r2SCAN gives a neutral N vacancy in Hf15TiO9N15 (R3) a change of the net moment by a vacancy of 0.93 μB. r2SCAN predicts that orthorhombic BaLaCuH4O (Ama2) has a magnetic moment of 0.00 μB per atom. r2SCAN+D4 gives trigonal Ge3TeSe2 (P3m1) a volume of 24.7 Å³ per atom. PBEsol predicts that tetragonal U4Zr5C9(110) surface (I4/mmm) has a surface energy of 1.65 J/m². r2SCAN+DMFT at 600 K with a fixed double counting, paramagnetic predicts that Sc2Mn3Al9 (Cmcm) (double counting: fixed, kelvin: 600) has a paramagnet's gap by DMFT of 0.0 eV and a largest instantaneous local moment along one axis by DMFT of 2.50 μB. HSE06 gives triclinic Ca3MgCdO5 (P1) a theoretical least direct gap of 4.51 eV. HSE06 gives tetragonal SiSe2 (I-42d) a theoretical least direct gap of 3.78 eV, a theoretical band gap with spin-orbit coupling of 3.74 eV, a density of 1.24 g/cm³ and an energy above competing phases of 8 meV/atom. Experiment gives SiSe2 (phase not stated) a band gap of 2.4 eV and a density of 3.665 g/cm³. r2SCAN gives rhombohedral Pd20Sb7 (R-3) a density of 11.05 g/cm³, an energy above competing phases of -5 meV/atom, a cohesive energy of 4.14 eV/atom and a states at Fermi level of 0.34 per eV per atom. As measured, Pd20Sb7 (R-3) has a density of 11.3 g/cm³ (rhombohedral, X-ray diffraction).